Within DFT (PBEsol), AgPd5Cd2 (I4/mmm) is found to have a N(E) within ~0.2 eV of E_F of 0.633 states/eV per atom.